## amorphous Ga2O3, Ga atom (bonded to 4 O; to 5 O without the defect; 3.95 Å from the defect) at an O vacancy (charge 0; the missing O was bonded to 3 Ga; nearest metals Ga at 1.7 Å, Ga at 1.9 Å, Ga at 3.1 Å, Ga at 3.2 Å and Ga at 3.7 Å)
HSE06 on r2SCAN geometries results
remark: such values missed their lab check; a learned potential made the glass; includes a lasting rearrangement of the glass
C_Q(⁷¹Ga): -23.3 MHz

## amorphous CuAl2, melt-quenched
PBEsol results
remark: a learned potential made the glass
typical d$_{NN}$(Cu–Cu): 2.53 angstrom
typical d(Cu–nearest Al): 2.46 angstrom
typical d$_{NN}$(Al–Al): 2.69 angstrom

## InGaZnO$_{4}$ (amorphous), O atom (bonded to 2 In and 1 Ga; 3.59 Å from the defect) at an O vacancy (charge +2; the missing O was bonded to 2 In and 2 Zn; nearest metals Zn at 2.2 Å, In at 2.3 Å, In at 2.4 Å, Zn at 2.5 Å and Zn at 3.4 Å)
r2SCAN results
remark: such values missed their lab check; a learned potential made the glass
¹⁷O quadrupolar coupling constant C_Q: 4.47 MHz
asymmetry parameter η of the electric field gradient tensor: 0.67

## monoclinic (P21/c) ZrO2 with La on 6.25% of the cation sites, Ce on 3.12% of the cation sites and compensating vacancies on 1.56% of the O sites, stress-free, one quasi-random Zr29La2CeO63 cell
r2SCAN+rVV10 results
mean net Bader charge of La: 2.14 e
mean net Bader charge of Zr: 2.68 e
mean net Bader charge of Ce: 2.39 e
mean net Bader charge of O: -1.34 e

## gaseous [GaI3]2, name: gallium triiodide dimer
ωB97X-D3(BJ) results
vibrational zero-point energy: 0.146 eV
smallest harmonic wavenumber: 17 1/cm
highest vibrational frequency in the harmonic approximation: 313 1/cm

## methylated amorphous SiO$_{2}$ with 2.8 × 10¹⁴ Si-CH$_{3}$/cm² and 1.4 × 10¹⁴ OH/cm² (SiOCH model), reaction APTES → C9H22NO3Si* + H* (by N-H scission, opening one of the surface's Si-O bonds; APTES = (3-aminopropyl)triethoxysilane), 1.45 nm² surface unit cell
r2SCAN+rVV10 results
remark: one patch of a glass that a learned potential made; the slab may have a lower form
length of the new H-O bond in the product: 0.98 angstrom
length of the new N-Si bond in the product: 1.69 angstrom

## amorphous 1:4:1 indium-gallium-zinc oxide, metal with the most spin at an O vacancy (charge +1)
HSE06 on r2SCAN geometries results
remark: not checked against measurements; a learned potential made the glass; this method's Ga and In couplings were 30 to 70% too small in two measured radicals; the isotropic part lacks core polarization; such forms are almost never the stable ones
isotropic ¹¹⁵In hyperfine coupling (mean over 5 sites where that is In): 5243 MHz
minimum isotropic ¹¹⁵In hyperfine coupling constant among 5 sites where that atom is In: 2025 MHz
A$_{iso}$(¹¹⁵In) (max. of 5 sites where that metal is In): 8652 MHz
scatter (1σ) of the isotropic ¹¹⁵In hyperfine coupling (over 5 sites where that is In): 2638 MHz

## alpha-Al2O3 (R-3c), C on Al's site next to Mg on Al's site, charge 0, C1 symmetry, local vibrational mode: the 3rd highest of 3, mostly of atoms other than the defect's C
r2SCAN results
modal KE fraction (O neighbour, 1.31 Å from defect C): 0.35
modal KE fraction (O neighbour, 1.30 Å from defect C): 0.32
modal KE fraction (O neighbour, 1.27 Å from defect C): 0.30

## gas-phase dissociation Hacnac⁻ → CH3NHC(CH2)CHC(O)CH3⁻ + H, parent molecule: 4-methylamino-3-penten-2-one
ωB97M-V//ωB97X-D3(BJ) results
remark: not checked against measurements; more diffuse functions might bind the anion more; the ion is at best metastable; a dipole-bound anion wouldn't show in this basis
dissociation energy at 0 K: 1.62 eV

## 3C-carborundum (F-43m, no. 216), $\mathrm{Re_{Si}}$
G0W0@r2SCAN + r2SCAN relaxation energies results
remark: spin-orbit coupling matters here, and is left out; less sure for a partly filled d or f shell; a charge may not be stable; an unsure finite-size correction; not converged with the cell's size; not checked against measurements
trap level E$_{t}$ − E$_{v}$ (+3/+2): -0.02 eV

## elemental silicon-I, $\mathrm{Fe_{Si}}$, charge -1, spin 5/2, about Td symmetry, nucleus: Si with 4 Si at 2.34 to 2.36 Å, 3.86 Å from the atom with the most spin, mean of 12 alike
HSE06 results
remark: the isotropic part lacks core polarization
weakest principal silicon-29 hyperfine coupling: -2.93 MHz
middle principal silicon-29 HFC value by magnitude: -2.98 MHz
largest-magnitude principal component of A(²⁹Si): -4.97 MHz

## bare TiN(100), C atom (bonded to 3 H and C) of intact adsorbed Si(nPr)Cl3, coverage 0.86 per nm²
PBEsol ΔSCF on r2SCAN+rVV10 geometries results
remark: not checked against measurements; at best metastable, as a reacted form is lower; a bond of the surface opens; the hole is probably overscreened in this small cell
core-level C 1s binding-energy shift (relative to C bonded to 3 H and C in gaseous Si(nPr)Cl3, after adding the adsorbate-free surface's work function): -2.05 eV

## the reaction MoHCp(CO)3(g) + 1/4 CH3CH2OH(g) → Mo(s) + 13/8 CH2CHCCH(g) + 1/4 CH3CHO(g) + 3/2 CO2(g)
ωB97M(2) with measured sublimation enthalpies results
remark: the same calculation in ωB97M-V missed its lab check
ΔH(298 K) of reaction: 2.84 eV

## SiH3 adsorbed on Ni-terminated δ-Ni2Si(100) (axes b < a < c) precovered with 1.9 (EtCp) per nm², 1.57 nm² surface supercell
rev-vdW-DF2 results
net Bader charge of the adsorbate: 0.01 e
Δφ on adsorption: 0.10 eV
highest unscaled harmonic adsorbate frequency ω$_{max}$: 2066 1/cm

## rearranged form of amorphous Si3N4 with NH2 and NH, one impact of a neutral 35 eV Ar atom, incident along the normal, aimed at a point 0.1 Å from the middle of the widest gap between the top atoms, on a line that passes 1.87 Å from H 2.1 Å below the top and 0.54 Å from N 3.1 Å below the top, slab at 0 K, depths below the host's highest atom, negative above it
r2SCAN molecular dynamics results
remark: one trajectory, not a mean; a learned potential made the glass
projectile–nearest-atom separation at 1 fs: 3.29 angstrom
projectile–nearest-atom separation at 6 fs: 2.78 angstrom
projectile–nearest-atom separation at 11 fs: 2.34 angstrom
projectile–nearest-atom separation at 16.1 fs: 1.92 angstrom
projectile–nearest-atom separation at 22 fs: 1.61 angstrom
projectile–nearest-atom separation at 31.1 fs: 2.01 angstrom

## Cu (111), bare, reaction C6H4N3* + H2O → benzotriazole + OH* at a full inhibitor layer of benzotriazole (bound by benzotriazole → C6H4N3* + ½ H2; 4.7 per nm²), 1.48 nm² surface unit cell
rev-vdW-DF2//r2SCAN+rVV10 results
remark: r2SCAN+rVV10 missed its lab check on layers' densities and losses
transition-state energy referenced to the reactants at infinite separation: -0.27 eV
ΔE, separated reactants → adsorbed products: -0.32 eV

## amorphous HfO$_{2}$ film surface with an areal OH density of 6.7/nm², (cyclopentadienyl)tris(dimethylamido)hafnium adsorbed on a full inhibitor layer of acetic acid (bound by AcOH + OH* → C2H3O2* + H2O; 6.7 per nm²), 1.19 nm² surface unit cell
transition-state theory on ωB97M-V//r2SCAN+rVV10 results
remark: not checked against measurements; one patch of a glass that a learned potential made; with estimated vibrations
k$_{B}$ T² d ln k$_{des}$/dT for molecular desorption at 250 °C: 0.99 eV
log10(k$_{des}$/s⁻¹) for molecular desorption at 150 °C: 7.3
log10(k$_{des}$/s⁻¹) for molecular desorption at 250 °C: 9.6
log10(k$_{des}$/s⁻¹) for molecular desorption at 350 °C: 11.1

## CH$_{3}$CCHC(CH$_{3}$)O* → CH$_{3}$CCHCCH$_{3}$* + O* on Al/Sc-terminated Al$_{3}$Sc(111)
harmonic transition-state theory on optB88-vdW//rev-vdW-DF2 results
remark: the same calculation in rev-vdW-DF2 missed its lab check on barriers
log10 of the rate constant of the forward reaction in s⁻¹ at 200 °C: 7.7
log10 of the rate constant of the forward reaction in s⁻¹ at 300 °C: 8.7
log10 of the rate constant of the forward reaction in s⁻¹ at 400 °C: 9.3
log₁₀(k_−1/s⁻¹), reverse step, per site with θ = 1 for each reacting adsorbate, T = 300 °C: -7.2

## amorphous TiO$_{2}$ film surface with an areal OH density of 4.1/nm², reaction O-H* + Ru(tmm)(CO)3 → O-Ru(CO)3(tmm·H)* (Ru(tmm)(CO)3 = tricarbonyl(trimethylenemethane)ruthenium) at a full inhibitor layer of acetylacetone (enol) (bound by Hacac + OH* → C5H7O2* + H2O; 2.0 per nm²), less one molecule per cell,, surface cell area 1.46 nm², p = 10 Pa
transition-state theory on HSE06-D3(BJ)//r2SCAN+rVV10 results
remark: not checked against measurements; one patch of a glass that a learned potential made; with estimated vibrations
Arrhenius activation energy E$_{a}$ with the adsorbed state as initial state, T = 250 °C: 1.03 eV
decadic logarithm of the rate coefficient in s⁻¹ for reaction out of the adsorbed state at 250 °C: 2.8
common logarithm of the rate coefficient for the reverse process (per second) at 250 °C: 6.1
lg(r$_{f}$ / s⁻¹) per site, reverse reaction excluded, T = 250 °C: -3.2

## reaction Al(CH3CH(CH2)CH3)2(dmap)* → Al(CH3CH(CH2)CH3)(dmap)* + CH3CH(CH2)CH3* on Al/Ni-terminated NiAl(110), dmap: 1-dimethylamino-2-propoxide
rev-vdW-DF2 results
remark: this method puts whole depositions too far uphill
energy of reaction with all species adsorbed separately: -0.08 eV

## bixbyite diindium trioxide, $\mathrm{Ga_{i}}$ migration, path: the lowest for long-range travel, charge +3
HSE06 results
remark: not checked against measurements
migration energy barrier: 1.15 eV

## V_O near the a-SiO$_{2}$/a-InGaZnO$_{4}$ interface, model 2, 2.3 Å into the amorphous InGaZnO4 from interface 1, total charge +1, reaction: H in the O vacancy → the vacancy + H on a nearby anion
r2SCAN results
remark: one path at one site in one model; may include a change elsewhere in the stack; the products have a lower arrangement; the end differs between HSE06 and r2SCAN; only H's modes are counted; not checked against measurements
zero-point energy contribution to the forward reaction barrier for hydrogen (¹H): -0.067 eV
zero-point energy of the transition state minus that of the reactant state, with deuterium: -0.048 eV
change in reverse barrier height due to zero-point energy, H case: -0.182 eV
zero-point contribution to the barrier of the back reaction with deuterium: -0.129 eV
ZPE correction to ΔE$_{rxn}$ with ordinary hydrogen (protium): 0.114 eV
reaction-energy shift from zero-point motion for ²H: 0.081 eV

## Sn$_{2}$CuLi$_{2}$ (I4$_{1}$/amd, no. 141), geometry optimized at the r²SCAN level
r2SCAN with spin–orbit coupling + Boltzmann transport with a constant mean free path results
remark: the same calculation in r2SCAN missed its lab check
n$_{H}$(295 K) from the magnitude of the mean Hall coefficient: 1.26 ×10²² cm⁻³
Hall mobility per nanometre of carrier mean free path (T = 295 K): 2.79 cm²/Vs

## Σ83 (735)[11-2] symmetric tilt grain boundary in rock-salt TaC
PBEsol + Landauer transport results
remark: the same calculation in r2SCAN missed its lab check on pure metals' clean boundaries
Sharvin-corrected specific resistance: 1.39 fΩ m²
mean electron reflectivity: 60.8 %
Landauer conductance per unit area: 0.4362 ×10¹⁵ S/m²